Simulation summary

We ran r²SCAN on the Ca<sub>6</sub>Pd<sub>5</sub> (001) surface [I4/mmm] and found that its specific surface energy is 0.5 J/m^2.
We ran r²SCAN+rVV10 on the La<sub>3</sub>HgO (110) surface [Imma] and found that its E<sub>vac</sub> − E<sub>F</sub> is 3.2 eV.